Calculated properties

Compound, Space group, Case, Method, Remark, Result
Ta₆Sr₃Si₄O₂₆, P6̄2m, "lithium atom occupying a strontium lattice site (Li_Sr), in the growth that favours it most", r2SCAN with HSE06 band edges, further charges may be stable, defect formation energy of the -1 charge state for EF at the valence band edge 3.07 eV
calcium metagermanate perovskite(010) surface, Pnma, "terminated by CaO over O, from the bulk band edges", HSE06, -, IP 5.14 eV
Sm2Cr2C3, C2/m, "(001) surface, ending in Sm over C", r2SCAN, -, direction-averaged surface stress (tensile positive) 1.3 N/m
GaYO₃(110) surface, C2/c, terminated by O over Y, r2SCAN, -, calculated surface bandgap Eg 3.41 eV
anhydrite (CaSO4), Cmcm, interstitial O, r2SCAN with HSE06 band edges, -, (+/0) charge transition level above the VBM 1.47 eV; (+/0) charge transition level below the CBM 6.62 eV; (0/-) charge transition level above the VBM 3.28 eV; (0/-) charge transition level below the CBM 4.81 eV; (-/2-) charge transition level above the VBM 4.51 eV; (-/2-) charge transition level below the CBM 3.58 eV
Na₄SnO₄ (sodium orthostannate), P1̄, "(011) slab, terminated by Na over NaO, from the bulk band edges", r2SCAN, -, electron affinity 2.07 eV
In₃BiTe₆, P2₁/m, indium-on-bismuth antisite defect (In_Bi), r2SCAN+rVV10 with HSE06 band edges, further charges may be stable, (-/2-) charge transition level above the VBM 0.01 eV; (-/2-) charge transition level below the CBM 0.23 eV
Zn₂CaGe₂(101) surface, I4/mmm, terminated by a half layer of Ca over Zn, r2SCAN, -, outward relaxation of surface Ca atoms relative to the slab center -0.38 Å
SnCuTb₃S₇, P6₃, antimony atom occupying a tin lattice site (Sb_Sn), HSE06, 4f levels left out, (+/0) charge transition level above the VBM 1.36 eV; (+/0) charge transition level below the CBM 1.20 eV; (0/-) charge transition level above the VBM 1.39 eV; (0/-) charge transition level below the CBM 1.17 eV
Ni₂V₂O₇ (nickel pyrovanadate), C2/m, "(110) slab, terminated by O over O and Ni", r2SCAN+U, -, local moment on the nickel atoms nearest the surface 1.66 μB
ordered In₁.₅Al₀.₅O₃(213̄4) surface, R3̄, terminated by In₂O₃ over In₂Al₂O₆, r2SCAN, -, outward relaxation of surface O atoms relative to the slab center 0.00 Å; outward relaxation of surface In atoms relative to the slab center -0.31 Å
tetragonal tungsten bronze Nb₅Ba₃O₁₅, -, "neutral vacant niobium site (Va_Nb), site 8j at 0.08 0.21 0.5, Nb-rich", r2SCAN, -, formation energy before geometry optimization 12.93 eV; total magnetic moment change ΔM 0.0 μB
Y₈SiAs₄S₃(101̄1) surface, R3̄m, terminated by a half layer of As₂S₂ over 4 Y, r2SCAN, -, electron work function 4.66 eV
pauflerite (vanadium(IV) oxide sulfate), -, "(100) slab, terminated by O (out of O₃S) over O, V, O₂S (out of O₃S), O, O and O₃S, from the bulk band edges", r2SCAN+U, -, electron affinity 7.17 eV
Cs2IrCl6, Fm-3m, "(331) surface, ending in 2 Cl over CsCl, from the bulk band edges", HSE06, -, electron affinity 5.82 eV
LiAsO₃ (lithium metaarsenate), C2/c, "(100) slab, terminated by a half layer of Li over O, from the bulk band edges", HSE06, -, electron affinity 2.12 eV